Ni2P3O10 in P21/m
functional: r²SCAN+U
net magnetic moment: 0.00 μB/atom

orthorhombic MgPd2Al5 in No. 71
functional: r2SCAN meta-GGA
absorption of a small sphere in water (400 to 700 nm): 14 μm²/μm³
absorption of a small sphere in water (700 to 1350 nm): 4.1 μm²/μm³

triclinic Ru4O3F9 in No. 1
functional: r2SCAN meta-GGA
bulk modulus: 57 GPa

LaPd2Zn2 in I4/mmm
functional: r2SCAN meta-GGA
colour CIELAB (L*): 76
colour CIELAB (a*): 3
colour CIELAB (b*): 1
colour CIELAB (C*): 3

CaAgAu4 in F-43m
functional: r2SCAN meta-GGA
states at the Fermi level: 0.29 per eV per atom

NaCrGe2O6 pyroxene
functional: r²SCAN+U
hole mass (along b): 4.0 m_e
hole mass (at 23° from the normal to the ab plane): 9.7 m_e
hole mass (along [10−1]): 13 m_e

rhombohedral In6MoO12 in No. 148
functional: r2SCAN meta-GGA
mean Bader charge (In): 2.00 e
mean Bader charge (Mo): 2.91 e
mean Bader charge (O): -1.24 e

tetragonal MgPt2Ag in No. 123
functional: r2SCAN meta-GGA
electrons per atom (filled shells, Pt 5d): 9.3
band centre from the Fermi level (filled shells, Pt 5d): -2.64 eV
electrons per atom (filled shells, Ag 4d): 9.8
band centre from the Fermi level (filled shells, Ag 4d): -4.70 eV

Y2Pd7Al12 in P-6
functional: r2SCAN meta-GGA
interband ε2 (3 eV): 14
interband ε2 (5 eV): 6.8

trigonal Ra3HfSn2O9 in No. 164
functional: r2SCAN meta-GGA
mean Bader basin volume (Ra): 24.1 Å³
mean Bader basin volume (Hf): 9.9 Å³
mean Bader basin volume (Sn): 9.9 Å³
mean Bader basin volume (O): 13.2 Å³

orthorhombic Ag3Cr2O8 in No. 64
functional: r2SCAN meta-GGA
plasma frequency: 0.72 eV
rms Fermi velocity: 1.00 ×10⁵ m/s
resistivity times mean free path: 108 ×10⁻¹⁶ Ω m²
lowest plasma frequency: 0.29 eV
highest plasma frequency: 1.07 eV
resistivity times mean free path along best axis: 55.2 ×10⁻¹⁶ Ω m²

orthorhombic Ga2SnTe4 in No. 66
functional: r²SCAN+rVV10
mean Bader charge (Ga): 0.68 e
mean Bader charge (Sn): 0.82 e
mean Bader charge (Te): -0.55 e

monoclinic VSbSe4 in No. 12
functional: r²SCAN+rVV10
electrons per atom (filled shells, V 3d): 3.6
band centre from the valence band top (filled shells, V 3d): -1.77 eV
electrons per atom (filled shells, Sb 5s): 1.6
band centre from the valence band top (filled shells, Sb 5s): -9.77 eV
electrons per atom (filled shells, Sb 5p): 2.6
electrons per atom (filled shells, Se 4p): 4.5

monoclinic SrPdPtBi2 in No. 11
functional: HSE06 hybrid DFT
computed band gap: 0.00 eV

trigonal K2OsCdH6 in No. 164
functional: r2SCAN meta-GGA
computed least direct gap with spin-orbit coupling: 2.57 eV

C5H9N3 in P21/c
functional: r²SCAN+rVV10 shifted to the HSE06 gap
refractive index at 589 nm (at 7° from c): 1.62
refractive index at 589 nm (along b): 1.76
refractive index at 589 nm (nearly perpendicular to the bc plane): 1.79